GGA-PBEsol predicts that a (112̄0)-oriented surface of Bi₂LaY (space group R3̄m, No. 166) (film thickness 9.1 Å) has a work function Φ of 3.68 eV.
r²SCAN predicts that Li₂Se₂Sr (space group P3̄m1, No. 164) has a cell volume per atom of 23.2 A^3/atom.
r2SCAN+D4 predicts that a sheet of CuS2C2O6F6 (space group P-1) (2 layers) has an EA of 5.91 eV.
r²SCAN gives a neutral Al vacancy in Pd4In3Al (space group R3) (32-atom cell) a mean outward displacement of first-shell atoms from the defect site of 0.041 angstrom and a maximum change in position of a host atom of 0.189 angstrom.
r²SCAN predicts that a substitutional N impurity at the O site in CuOSSc (space group R3̄m, No. 166) (1-in-8 replacement) has a substitution energy of 3.93 eV.
r²SCAN gives a (100)-oriented surface of Ga₂IrLaPd (space group P4/nmm, No. 129) (film thickness 4.3 Å) (remark: doubtful) a density of states N(E) averaged over approximately E_F ± 0.2 eV of 0.441 states/eV per atom.
LDA predicts that a (110)-oriented surface of Au₂TiZn₂ (space group Cmcm, No. 63) (film thickness 8.2 Å) has a work function Φ of 4.61 eV.
r²SCAN gives CdSSe₄Zn₄ (space group I4̄m2, No. 119) a unit-cell edge length a of 4.019 angstrom and a c-axis length of 28.69 angstrom.
GGA-PBEsol predicts that neutral Mo on the Al site (site 4 of 4) in Ag₂Al₄MoNb (space group Pmm2, No. 25) (vs. pure elements, 32 atoms/cell) has an E_f of 0.50 eV.
LDA predicts that a (101̄0)-oriented surface of Cl₆NaRb₂Rh (space group P3̄m1, No. 164) (film thickness 18.0 Å) has an ionization potential (IP) of 5.37 eV.
BEEF-vdW gives CuHf₄P (space group P4/mcc, No. 124) (remark: doubtful: it includes the strain energy of another functional's geometry) an E_form of -0.51 eV/atom.
GGA-PBEsol predicts that SrPd4Al8 (space group C2/m) has a density of states N(E) averaged over approximately E_F ± 0.4 eV of 0.294 states/eV per atom.
GGA-PBEsol gives a (001)-oriented surface of Fe₂NiSe₄ (space group C2/m, No. 12) (film thickness 10.4 Å) a work function Φ of 4.92 eV.
GFN1-xTB (tight binding) gives a neutral Pt vacancy (site 2 of 4) in HfPt₄Se₉Te (space group P3m1, No. 156) (simulation box of 45 atoms) a density of states N(E) averaged over approximately E_F ± 0.4 eV of 0.438 states/eV per atom.
r²SCAN gives Ga₂SrTe₄ (space group Cccm, No. 66) a G_H of 16.33 GPa, a VRH-averaged elastic modulus E of 40.52 GPa, a Voigt-Reuss-Hill Poisson ratio ν_VRH of 0.240, a speed of sound (longitudinal, polycrystalline) of 3.040 km s⁻¹, an aggregate shear-wave velocity V_S of 1.777 km s⁻¹ and an elastic-constant Debye temperature T_D of 181.4 K.
SOGGA predicts that a substitutional Si impurity at the Al site (site 2 of 4) in Al₄As₄InP (space group Imm2, No. 44) (1-in-20 replacement) (remark: doubtful: it includes the strain energy of another functional's geometry) has a substitution energy of 1.30 eV.
r²SCAN gives Ge₆NiY₂ (space group Amm2, No. 38) a density of states N(E) averaged over approximately E_F ± 0.2 eV of 0.239 states/eV per atom.
GGA-PBEsol gives a substitutional O impurity at the N site in CCrNNb (space group P4/mmm, No. 123) (1-in-8 replacement) a density of states N(E) averaged over approximately E_F ± 0.4 eV of 0.398 states/eV per atom, a cell spin magnetic moment of 0.000 μB and a largest atomic spin magnetic moment of 2.195 μB.
r²SCAN predicts that a (100)-oriented surface of C₄Ti₃W (space group I4/mmm, No. 139) (film thickness 4.3 Å) (remark: doubtful) has a density of states N(E) averaged over approximately E_F ± 0.2 eV of 0.366 states/eV per atom.
HSE gives a (010)-oriented surface of FeNbO₆Sr₂ (space group P2₁/c, No. 14) (film thickness 11.1 Å) (remark: not the ground state) a specific surface energy of 1.13 J m-2.
vdW-DF2 gives a neutral P vacancy (site 7 of 8) in Mo₂NbP₄Ta (space group P3m1, No. 156) (vs. pure elements, 48 atoms/cell) (remark: doubtful: it includes the strain energy of another functional's geometry) an E_f of 2.39 eV.
LDA predicts that I₆Mg₂Mn (space group P3̄1m, No. 162) has a largest atomic spin magnetic moment of 4.736 μB.
HSE predicts that a neutral Pt-on-Te antisite (site 1 of 2) in Pt4SSe5Te2 (space group P1) (24-atom cell) has a density of states N(E) averaged over approximately E_F ± 0.4 eV of 0.142 states/eV per atom.
PET-OMat-S (machine-learned potential) gives neutral Ag on the Te site (site 2 of 2) in AgScTe₂ (space group P2/m, No. 10) (vs. pure elements, 32 atoms/cell) an E_f of 1.93 eV.
r²SCAN gives TaTe₄ (space group C2/c, No. 15) a unit-cell edge length a of 9.352 angstrom, a b-axis lattice constant of 9.370 angstrom and a c-axis length of 6.928 angstrom.
r2SCAN+rVV10 predicts that CoSi4 (space group P3121) has a density of states N(E) averaged over approximately E_F ± 0.4 eV of 0.211 states/eV per atom.
r²SCAN gives Sr2AgPdAu8 (space group P-6m2) a unit-cell edge length a of 5.625 angstrom, a c-axis length of 9.194 angstrom, a volumetric mass density of 12.95 g/cm³, a ⟨d_NN⟩ of 2.878 angstrom and a mean Au–neighbor distance (6 nearest neighbors) of 2.811 angstrom.
mBEEF gives a (101̄0)-oriented surface of AuClRb₂ (space group R3̄m, No. 166) (film thickness 8.1 Å) a computed min. direct gap of 1.205 eV.
r²SCAN gives Na₂PtS₂ (space group Immm, No. 71) a computed min. direct gap of 1.806 eV.
GGA-PBEsol predicts that the (010) surface of BeZnSe2 (space group Pmn21) (7.6 Å film) has an ionization potential (IP) of 5.68 eV.
TPSSh gives neutral In on the Al site (site 1 of 3) in Al₃GaIn₃P₇ (space group Imm2, No. 44) (simulation box of 28 atoms) a computed largest eigenvalue gap in the neighborhood of the Fermi level of 2.080 eV and a computed energy of the lowest unoccupied state relative to the highest occupied state of 2.080 eV.
SevenNet-l3i5 (machine-learned potential) predicts that neutral interstitial O in H₅La₂ (space group I4₁/amd, No. 141) (28-site supercell, μ_H at the H-rich limit) has an E_f of -4.96 eV.